Computed values

When Fe substituting for Mn in TiMnCoSn (F-43m) (1 in 8) is calculated with r²SCAN (remark: doubtful: the cells may be in different spin or electronic states, so their differences needn't come from the stated change), the average distance from the dopant site to its 8 nearest neighbors is 2.632 angstrom.
When the point defect Au$_{\mathrm{Nb}}$ in Nb$_3$Te$_4$ (P6$_3$/m) (16.7% Au) is calculated with r²SCAN, the average distance from the dopant site to its 8 nearest neighbors is 3.044 angstrom and the per-atom volume change ΔV/V$_0$ is 10.14 %.
When the point defect K$_{\mathrm{Sr}}$ in tetragonal perovskite SrHfO$_3$ (1 in 6) is calculated with r²SCAN (remark: doubtful: the cell, or its vacuum, may be too small for this result), the average distance from the dopant site to its 8 nearest neighbors is 2.847 angstrom.
We ran r²SCAN on Pd substituting for Ta in TaTe4 (C2/c) (1 in 6) and found that its average distance from the dopant site to its 8 nearest neighbors is 2.997 angstrom and its per-atom volume change ΔV/V$_0$ is 5.027 %.
When the point defect Ni$_{\mathrm{Cr}}$ in Zr$_2$CrZn (P4/mmm) (1 in 8) is calculated with r²SCAN (remark: doubtful: the cells may be in different spin or electronic states, so their differences needn't come from the stated change), the average distance from the dopant site to its 8 nearest neighbors is 2.817 angstrom.
When vanadium incorporated on the Sr sublattice in Sr$_2$SnO$_4$ (Cmce) (25% V) is calculated with HSE, the average distance from the dopant site to its 8 nearest neighbors is 2.323 angstrom and the per-atom volume change ΔV/V$_0$ is 1.341 %.
When the point defect Co$_{\mathrm{Bi}}$ in tetragonal zircon BiVO$_4$ (12.5% Co) is calculated with HSE (remark: doubtful: the result may have an error that comes from the set-up or the analysis), the average distance from the dopant site to its 8 nearest neighbors is 2.310 angstrom.
We ran HSE on the point defect Rh$_{\mathrm{Sc}}$ in ScAlO$_3$ perovskite (1 in 8) (remark: doubtful: a label or description may not fit the structure that was computed) and found that its average distance from the dopant site to its 8 nearest neighbors is 2.250 angstrom.